DFT results

The point defect Pb_C in orthorhombic silicon carbodiimide nitride [Aea2, no. 41] was studied in HSE, where its zero-phonon line for electron capture in charge state 0 equals 3.15 eV, its reorganisation energy λ for electron capture by a centre of charge 0 equals 1.82 eV, its PL peak position for radiative electron capture by the 0 charge state equals 1.33 eV and its emission FWHM at room temperature for electron capture in charge state 0 equals 0.85 eV. The point defect Tiᵢ in tetragonal ordered AlSb₀.₅As₀.₅ [P4̄m2, no. 115] (atomically ordered alloy) was studied in r2SCAN+rVV10 with HSE06 band edges (remark: a lower state may be missing), where its zero-phonon line for electron capture in charge state +2 equals 0.87 eV, its reorganisation energy λ for electron capture by a centre of charge +2 equals 0.10 eV and its emission FWHM at room temperature for electron capture in charge state +2 equals 0.17 eV. The point defect Nᵢ in tetragonal ordered Mg₀.₅Zn₀.₅Se [P4̄m2, no. 115] (atomically ordered alloy) was studied in DD-RSH-CAM (remark: a lower state may be missing; this method missed its lab check on levels), where its E_ZPL (hole capture, initial charge -1) equals 2.18 eV, its reorganisation energy λ for hole capture by a centre of charge -1 equals 0.94 eV, its average phonon energy for hole capture in charge state -1 equals 40 meV, its classical barrier for nonradiative hole capture in charge state -1 equals 0.41 eV, its free-to-bound emission peak (radiative hole capture, initial q = -1) equals 1.24 eV and its PL band width W(300 K) for hole capture by the -1 state equals 0.57 eV. The point defect Feᵢ in luzonite Ga₀.₇₅Al₀.₂₅As [P4̄3m, no. 215] (atomically ordered alloy) was studied in DD-RSH-CAM (remark: a lower state may be missing; a less sure level; this method missed its lab check on levels), where its zero-phonon line for electron capture in charge state +2 equals 0.95 eV, its reorganisation energy λ for electron capture by a centre of charge +2 equals 0.33 eV, its PL peak position for radiative electron capture by the +2 charge state equals 0.62 eV and its emission FWHM at room temperature for electron capture in charge state +2 equals 0.31 eV. Within DD-RSH-CAM, Pb on Ga's site in GaAl3P4 [P-43m] (an ordered alloy) (remark: this method missed its lab check on levels) is found to have an E_ZPL (hole capture, initial charge 0) of 1.92 eV, a reorganisation energy λ for hole capture by a centre of charge 0 of 0.22 eV, an average phonon energy for hole capture in charge state 0 of 42 meV, a lower bound on the Huang–Rhys factor S for hole capture in charge state 0 of 5.1, a classical barrier for nonradiative hole capture in charge state 0 of 3.37 eV and a free-to-bound emission peak (radiative hole capture, initial q = 0) of 1.70 eV. Within r2SCAN with HSE06 band edges, the point defect Co_In in tetragonal ordered In₀.₅Al₀.₅P [P4̄m2, no. 115] (remark: this method missed its lab check on levels) is found to have a zero-phonon line for electron capture in charge state 0 of 1.67 eV, a reorganisation energy λ for electron capture by a centre of charge 0 of 0.19 eV, an average phonon energy ⟨ħω⟩ for electron trapping at a defect of charge 0 of 37 meV, a lower-bound estimate of the Huang–Rhys parameter S for electron trapping in charge state 0 of 5.0, a classical energy barrier to non-radiative electron capture by the defect in charge state 0 of 2.94 eV and an emission FWHM at room temperature for electron capture in charge state 0 of 0.25 eV. Within HSE, the point defect Sr_Al in aluminum antimonide (remark: not checked against measurements) is found to have a zero-phonon line for electron capture in charge state 0 of 1.19 eV, a reorganisation energy λ for electron capture by a centre of charge 0 of 0.40 eV, an average phonon energy ⟨ħω⟩ for electron trapping at a defect of charge 0 of 18 meV, a classical energy barrier to non-radiative electron capture by the defect in charge state 0 of 0.40 eV, a PL peak position for radiative electron capture by the 0 charge state of 0.79 eV and an emission FWHM at room temperature for electron capture in charge state 0 of 0.35 eV. The point defect Mnᵢ in 2H-molybdenum diselenide was studied in HSE (remark: a lower state may be missing; a less sure level; this method missed its lab check on levels), where its E_ZPL (hole capture, initial charge +1) equals 0.90 eV, its reorganisation energy λ for hole capture by a centre of charge +1 equals 0.02 eV, its free-to-bound emission peak (radiative hole capture, initial q = +1) equals 0.88 eV and its PL band width W(300 K) for hole capture by the +1 state equals 0.08 eV. Within r2SCAN with HSE06 band edges, the point defect Co_Sn in tetragonal zinc orthostannate [P4₁22, no. 91] (remark: this method missed its lab check on levels) is found to have an E_ZPL (hole capture, initial charge -1) of 1.99 eV, a reorganisation energy λ for hole capture by a centre of charge -1 of 0.57 eV, an average phonon energy for hole capture in charge state -1 of 63 meV, a lower bound on the Huang–Rhys factor S for hole capture in charge state -1 of 9.1, a classical barrier for nonradiative hole capture in charge state -1 of 0.87 eV and a PL band width W(300 K) for hole capture by the -1 state of 0.49 eV. Within r2SCAN with HSE06 band edges, the point defect Re_Al in cubic ordered In₀.₂₅Al₀.₇₅P [P4̄3m, no. 215] (atomically ordered alloy) is found to have a zero-phonon line for electron capture in charge state +1 of 1.39 eV, a reorganisation energy λ for electron capture by a centre of charge +1 of 0.11 eV and an emission FWHM at room temperature for electron capture in charge state +1 of 0.18 eV. Interstitial B in Al8SbAs7 [F-43m] (an ordered alloy) was studied in r2SCAN with HSE06 band edges (remark: a lower state may be missing; a charge may not be stable), where its E_ZPL (hole capture, initial charge 0) equals 1.28 eV and its reorganisation energy λ for hole capture by a centre of charge 0 equals 0.90 eV. The point defect Pdᵢ in orthorhombic ordered Mg₀.₅Zn₀.₅O [Pmc2₁, no. 26] (atomically ordered alloy) was studied in r2SCAN with HSE06 band edges (remark: a lower state may be missing), where its E_ZPL (hole capture, initial charge 0) equals 2.02 eV, its reorganisation energy λ for hole capture by a centre of charge 0 equals 0.99 eV and its PL band width W(300 K) for hole capture by the 0 state equals 0.59 eV. The point defect Crᵢ in monoclinic BiSbTe₃ [P2/m, no. 10] (atomically ordered alloy) was studied in r2SCAN+rVV10 with HSE06 band edges (remark: an unsure finite-size correction; a lower state may be missing; a charge may not be stable; this method missed its lab check on levels), where its zero-phonon line for electron capture in charge state +2 equals 0.37 eV, its reorganisation energy λ for electron capture by a centre of charge +2 equals 0.10 eV and its classical energy barrier to non-radiative electron capture by the defect in charge state +2 equals 0.18 eV. Within r2SCAN+rVV10 with HSE06 band edges, the point defect Co_Ge in triclinic ordered GeSe₀.₇₅S₀.₂₅ [P1̄, no. 2] (ordered alloy, 2i site coordinated by 1 S and 2 Se, mean distance 2.53 Å) (remark: this method missed its lab check on levels) is found to have a zero-phonon line for electron capture in charge state 0 of 0.82 eV, a reorganisation energy λ for electron capture by a centre of charge 0 of 0.16 eV, an average phonon energy ⟨ħω⟩ for electron trapping at a defect of charge 0 of 15 meV, a lower-bound estimate of the Huang–Rhys parameter S for electron trapping in charge state 0 of 11.1, a classical energy barrier to non-radiative electron capture by the defect in charge state 0 of 0.66 eV and an emission FWHM at room temperature for electron capture in charge state 0 of 0.22 eV. Within DD-RSH-CAM, the point defect Nb_Mg in cubic ordered Mg₀.₇₅Cd₀.₂₅Te [P4̄3m, no. 215] (atomically ordered alloy) is found to have an E_ZPL (hole capture, initial charge 0) of 2.11 eV, a reorganisation energy λ for hole capture by a centre of charge 0 of 0.33 eV, an average phonon energy for hole capture in charge state 0 of 21 meV, a lower bound on the Huang–Rhys factor S for hole capture in charge state 0 of 15.7, a classical barrier for nonradiative hole capture in charge state 0 of 2.44 eV and a free-to-bound emission peak (radiative hole capture, initial q = 0) of 1.78 eV.